Computed values

Within r2SCAN+rVV10, C12H8Cl2N4Ni [Fdd2] is found to have a Bader partial charge averaged over Ni sites of 1.17 e, a Bader partial charge averaged over C sites of 0.36 e, a Bader partial charge averaged over N sites of -1.29 e, a Bader partial charge averaged over H sites of 0.12 e and a Bader partial charge averaged over Cl sites of -0.64 e.